Computed values

r2SCAN run on Y3Mg8 (R-3m) finished: ρλ product along the least favorable axis = 23.9 ×10⁻¹⁶ Ω m²
r2SCAN run on tetragonal Zr₃Ru₅Si₂ (#127) finished: ρλ product along the least favorable axis = 92.6 ×10⁻¹⁶ Ω m²
r2SCAN run on tetragonal Rh₂PdPt₃ (#123) finished: ρλ product along the least favorable axis = 7.94 ×10⁻¹⁶ Ω m²
r2SCAN run on Mn2GaGe (I4mm) finished: ρλ product along the least favorable axis = 148 ×10⁻¹⁶ Ω m², spin polarization of the current = 10 %
r2SCAN run on Ga2Al2Sn (P4/mbm) finished: ρλ product along the least favorable axis = 9.30 ×10⁻¹⁶ Ω m²
r2SCAN run on CaLaPt2Zn4 (Amm2) finished: ρλ product along the least favorable axis = 36.1 ×10⁻¹⁶ Ω m²
r2SCAN run on tetragonal TiNb₁₄In (#123) finished: ρλ product along the least favorable axis = 8.54 ×10⁻¹⁶ Ω m²
r2SCAN run on rhombohedral CaAg₂Ga (#166) finished: ρλ product along the least favorable axis = 17.2 ×10⁻¹⁶ Ω m²
r2SCAN run on CaCu5-type YCu₅ finished: ρλ product along the least favorable axis = 13.5 ×10⁻¹⁶ Ω m²
r2SCAN run on monoclinic Zr₂Fe₇ (#12) finished: ρλ product along the least favorable axis = 21.4 ×10⁻¹⁶ Ω m², spin polarization of the current = 59 %
r2SCAN run on monoclinic Ni₃GeP (#8) finished: ρλ product along the least favorable axis = 18.8 ×10⁻¹⁶ Ω m²
r2SCAN run on Y2FeGa3 (P63/mmc) finished: ρλ product along the least favorable axis = 29.9 ×10⁻¹⁶ Ω m²
r2SCAN run on monoclinic Sr₂Pd₂Sn₃ (#12) finished: ρλ product along the least favorable axis = 24.0 ×10⁻¹⁶ Ω m²
r2SCAN run on orthorhombic La₄Rh₃Ge (#25) finished: ρλ product along the least favorable axis = 31.5 ×10⁻¹⁶ Ω m²
r2SCAN run on trigonal CaLa₂In₃ (#164) finished: ρλ product along the least favorable axis = 24.1 ×10⁻¹⁶ Ω m²
r2SCAN run on orthorhombic Ca₃Zn₈In₃ (#71) finished: ρλ product along the least favorable axis = 19.9 ×10⁻¹⁶ Ω m²
r2SCAN run on Ca7Pd4Sn13 (P4/m) finished: ρλ product along the least favorable axis = 48.3 ×10⁻¹⁶ Ω m²
r2SCAN run on orthorhombic Zr₂AlSi (#38) finished: ρλ product along the least favorable axis = 23.7 ×10⁻¹⁶ Ω m²
r2SCAN run on rhombohedral Ba₄Ag₃ (#166) finished: ρλ product along the least favorable axis = 24.5 ×10⁻¹⁶ Ω m²
r2SCAN run on tetragonal Fe₂CoAlC (#123) finished: ρλ product along the least favorable axis = 23.1 ×10⁻¹⁶ Ω m²
r2SCAN run on orthorhombic BaCa₅Mg₆ (#65) finished: ρλ product along the least favorable axis = 21.7 ×10⁻¹⁶ Ω m²
r2SCAN run on orthorhombic Mg₂CoIrP₂ (#72) finished: ρλ product along the least favorable axis = 44.2 ×10⁻¹⁶ Ω m²
r2SCAN run on monoclinic RhPt₂Ge₄ (#12) finished: ρλ product along the least favorable axis = 49.0 ×10⁻¹⁶ Ω m²
r2SCAN run on monoclinic Cu₆Se₂S (#12) finished: ρλ product along the least favorable axis = 551 ×10⁻¹⁶ Ω m²
r2SCAN run on orthorhombic V₃GeN (#63) finished: ρλ product along the least favorable axis = 13.2 ×10⁻¹⁶ Ω m²
r2SCAN run on SrZn2GaAl (Imm2) finished: ρλ product along the least favorable axis = 14.2 ×10⁻¹⁶ Ω m²
r2SCAN run on hexagonal BaIr₃Si₂ (#191) finished: ρλ product along the least favorable axis = 35.1 ×10⁻¹⁶ Ω m²
r2SCAN run on Ti3V13 (Amm2) finished: ρλ product along the least favorable axis = 10.4 ×10⁻¹⁶ Ω m², spin polarization of the current = 8 %
r2SCAN run on Ca5Au6In (Immm) finished: ρλ product along the least favorable axis = 21.3 ×10⁻¹⁶ Ω m²
r2SCAN run on monoclinic Ni₂In₉ (#10) finished: ρλ product along the least favorable axis = 17.3 ×10⁻¹⁶ Ω m²
r2SCAN run on AgAuZn (P-6m2) finished: ρλ product along the least favorable axis = 9.60 ×10⁻¹⁶ Ω m²
r2SCAN run on Ca2CuSi (P21/m) finished: ρλ product along the least favorable axis = 75.8 ×10⁻¹⁶ Ω m², spin polarization of the current = -13 %